Simulation summary

With harmonic transition-state theory on rev-vdW-DF2, we obtain for the elementary step MoO(CH3)F3* + * → MoOF3* + CH3* on Mo(110) (remark: this method missed its lab check on barriers) a lg(k_fwd/s⁻¹) at 200 °C of 10.7, a lg(k_fwd/s⁻¹) at 300 °C of 11.2, a lg(k_fwd/s⁻¹) at 400 °C of 11.5 and a log10 of the site-normalized backward rate constant in s⁻¹ at unit coverages, 300 °C of 4.3.
Calculations on the reaction Al(iPr-amd)(CH3)2* → Al(iPr-amd)(CH3)* + CH3* on Al/Ni-terminated NiAl(110) (iPr-amd: N,N'-diisopropylacetamidinate) with harmonic transition-state theory on optB88-vdW//rev-vdW-DF2 (remark: the same calculation in rev-vdW-DF2 missed its lab check on barriers) yield a lg(k_fwd/s⁻¹) at 200 °C of 8.3, a lg(k_fwd/s⁻¹) at 300 °C of 8.6, a lg(k_fwd/s⁻¹) at 400 °C of 8.8, a log10 of the site-normalized backward rate constant in s⁻¹ at unit coverages, 300 °C of 9.0 and a reactive sticking coefficient at 300 °C (log10) of -1.2.